Calculations on Si on C's site in 4H-SiC (P63mc) (4H polytype, charge +1, spin 1/2, on the quasi-cubic site of C, about C1 symmetry, nucleus: Si with 4 C at 1.88 to 1.90 Å, 4.78 Å from the atom with the most spin) with DD-PBE0 on HSE06 geometries (remark: rough, as it's sensitive to the k-mesh; the isotropic part lacks core polarization) yield a Fermi-contact hyperfine coupling a for silicon-29 of 8.48 MHz and an axial spin-dipolar term b of the ²⁹Si A-tensor (A∥ = a_iso + 2b) of -3.64 MHz.

Calculations on the reaction Ge2H6(g) + H* → GeH3* + GeH4(g) (exchange with a surface group; the molecule's Ge atom gives one of its own H atoms to the leaving group, and takes the surface's) at a surface Si atom on H-covered Si(001)-2×1, strained by −1.5% in its plane (surface supercell of 2.29 nm²) with HSE06-D3(BJ)//r2SCAN+rVV10 (remark: not checked against measurements) yield a ΔE_ads before reaction (negative if bound) of -0.52 eV, a reaction energy after desorption of the gaseous product, relative to the separated reactants of -0.26 eV, a reaction energy from separated reactants to adsorbed products, before desorption of -0.49 eV and a product desorption energy of 0.23 eV.

Calculations on an O atom (bonded to 1 In and 3 Zn; 2.97 Å from the defect) at an O vacancy (charge +2; the missing O was bonded to 1 In, 1 Ga and 1 Zn; nearest metals In at 2.2 Å, Zn at 2.2 Å, Ga at 2.8 Å, Zn at 3.1 Å and In at 3.5 Å) in underdense amorphous InGaZnO4 of density 5.24 g/cm³ with HSE06 on r2SCAN geometries (remark: such values missed their lab check; a learned potential made the glass; includes a lasting rearrangement of the glass) yield a C_Q (e²qQ/h) of ¹⁷O of 3.22 MHz.

Calculations on tetragonal (P42/nmc) ZrO2 with La on 12.5% of the cation sites and compensating vacancies on 3.12% of the O sites, with the dopants filling adjacent cation planes in turn, normal to the polar phase's c axis (stress-free, Zr28La4O62 cell) with HSE06 (remark: not checked against measurements; the tetragonal cell is distorted, and is tetragonal only on average) yield a computed electronic band gap (counting any defect levels) of 5.4 eV.

With r2SCAN ΔSCF on r2SCAN+rVV10 geometries, we obtain for a C atom (in C3H8HfN; bonded to 2 H, N and C) of the adsorbed product of the step O-H* + (O)2Hf(NEtMe)2* → (O)3Hf(NEtMe)* + HNEtMe (earlier: Hf(NEtMe)4 binds at O-H and loses NEtMe as HNEtMe, then the grafted group loses NEtMe as HNEtMe to another O-H) on amorphous SiO2 with 4.1 OH per nm² (coverage 0.69 per nm²) (remark: its lab check passed, but had no case like this; one small patch, and a learned potential made the glass; the surface is metastable, as it has a lower form; the product may have lower forms) a C 1s core ionization energy (relative to the vacuum level of the surface with no adsorbate, calibrated using one experimental peak) of 291.34 eV.

With RPBE//PBE0-D3(BJ), we obtain for the gas-phase reaction WOCl → WO + Cl (remark: spin-orbit coupling is treated only roughly; a ground state's spin is unsure) a ΔH_298K of reaction of 431.4 kJ mol⁻¹.

Calculations on the Σ3 (112)[1-10] symmetric tilt grain boundary in CsCl-type RhAl with r2SCAN yield a distance from the centre of the largest interstitial void to the nearest atomic nucleus of 1.90 Å.

Calculations on a slab model of the tetragonal HfO2 (001) surface (P42/nmc, free-standing, 4 cation layers) (hkl in the 3.6 × 3.6 × 5.2 Å cell setting, 2 H2O/25 Å² adsorbed on each face) with r2SCAN+rVV10 (remark: not checked against measurements; the film left that phase as it relaxed, and what it became depends on the search; sensitive to the arrangement of H; the k-mesh can miss a band edge) yield a two-surface average ionization energy (IE) of 6.37 eV, an average electron affinity (EA) of the top and bottom surfaces of 1.24 eV and a computed electronic band gap (counting any surface states) of 5.1 eV.

Calculations on the gas-phase reaction AsH2(iPr) → AsH2 + iPr with a collision-limit estimate on ωB97M-V//PBE0-D3(BJ) (remark: not checked against measurements) yield an upper-limit estimate of log10(k∞ / s⁻¹) at T = 200 °C of -7.6, an upper-limit estimate of log10(k∞ / s⁻¹) at T = 300 °C of -3.0 and an upper-limit estimate of log10(k∞ / s⁻¹) at T = 400 °C of 0.2.

With scalar-relativistic r2SCAN, we obtain for the isolated neutral Ga–Ru diatomic system (lowest state identified, negative values mean the ruthenium end is negative) a dipole moment at a separation of 0.7 Å of 0.89 D, a dipole moment at a separation of 0.8 Å of 0.94 D, a dipole moment at a separation of 0.9 Å of 0.70 D, a dipole moment at a separation of 1 Å of 0.39 D, a dipole moment at a separation of 1.1 Å of 0.35 D and a dipole moment at a separation of 1.2 Å of 1.26 D.

With rev-vdW-DF2, we obtain for CHNH2* on Mo(321) a smallest bond length between C of the adsorbate and Mo of the surface of 2.10 Å, a smallest bond length between N of the adsorbate and Mo of the surface of 2.25 Å, an intra-adsorbate C–H bond length of 1.10 Å, an intra-adsorbate C–N bond length of 1.43 Å and an intra-adsorbate N–H bond length of 1.02 Å.

Calculations on I loss from HfOI⁺ to give HfO⁺ in the gas phase with ωB97M-V//ωB97X-D3(BJ) (remark: not checked against measurements) yield a 0 K dissociation energy of 3.13 eV.

Calculations on the reaction Ni(CH2CHCH2)(Cp)* → Ni(CH2CHCH)(Cp)* + H* on Al/Ni-terminated NiAl(110) with optB88-vdW//rev-vdW-DF2 (remark: this method puts whole depositions too far uphill) yield a reaction energy for separately adsorbed reactants and products of -0.70 eV.

With RPBE, we obtain for a Ru self-adatom on Ru(0001) in the presence of 0.25 ML O (remark: not checked against measurements; the adatom is metastable, as it's lower once it enters or rearranges the surface; the added element's arrangement is assumed) an activation energy for adatom hopping along the easiest direction of 0.862 eV.

With PBEsol ΔSCF on r2SCAN+rVV10 geometries, we obtain for an O atom (in OH; bonded to H, and to Si of the surface; donating an H bond to N) of reacted acetic acid (split into C2H3O (on N and Si) and OH (on Si)) on bare β-Si3N4(0001) (coverage 0.67 per nm²) (remark: not checked against measurements; the surface is metastable, as it has a lower form; other products may be lower) an O 1s binding energy shift relative to O bonded to H and C in gas-phase AcOH of -2.76 eV.

Calculations on gaseous SnF4(PMe3) (name: tetrafluoro(trimethylphosphine)tin) with PBE0-D3(BJ)//ωB97X-D3(BJ) (remark: not checked against measurements) yield an IE_v of 10.30 eV, an IE_ad of 8.87 eV, an adiabatic electron affinity (AEA) of 1.24 eV and a vertical detachment energy of the anion of 2.65 eV.